Simulation summary

monoclinic Au6Cu2Pt (C2/m, No. 12) by r2SCAN meta-GGA -> volume-normalised absorption cross-section of a small spherical particle in water over 400–700 nm 24 μm²/μm³, volume-normalised absorption cross-section of a small spherical particle in water over 700–1350 nm 4.3 μm²/μm³